{"compound": "NiPt4Ga3", "space_group": "Pbam", "method": "DFT (PBE)", "calculated electronic band gap [eV]": 0.00}
{"compound": "FeCrF6", "space_group": "P2_1/c", "method": "HSE06 hybrid DFT", "calculated electronic band gap [eV]": 4.14}
{"compound": "K2PtTe", "space_group": "Cmcm", "method": "HSE06 hybrid DFT", "calculated electronic band gap [eV]": 2.05}
{"compound": "strontium magnesium tetrafluoride (SrMgF4)", "space_group": "Cmc2_1", "method": "an optimally tuned hybrid with spin-orbit coupling", "calculated electronic band gap [eV]": 12.55}